Calculated properties

Q: What does r2SCAN+rVV10 give for the gadolinium telluride Gd4Te7 (P2)?
A: The V/N is 30.3 Å^3/atom.